Simulation summary

| Formula | Space group | Functional | Remark | Result |
|---|---|---|---|---|
| NiPS | P21/c | DFT-r2SCAN | - | net magnetic moment μ 0.28 μB per atom |
| SbCl3 | Pnma, No. 62 | r2SCAN+rVV10 | - | stiffness matrix element C11 14.1 GPa; stiffness matrix element C12 7.9 GPa; stiffness matrix element C13 9.4 GPa; stiffness matrix element C22 23.0 GPa; stiffness matrix element C23 4.4 GPa; stiffness matrix element C33 18.1 GPa |
| La3BiO4Se3 | Amm2, No. 38 | DFT-r2SCAN | - | electron effective mass along a 0.11 mₑ; electron mass parallel to the b-axis 2.2 mₑ; electron effective mass me* along the c direction 5.8 mₑ |
| SmP5O14 | P21/c, No. 14 | DFT-r2SCAN | 4f levels left out | convex hull distance ΔE_hull 0.0 meV per atom; theoretical density 3.45 g/cm3 |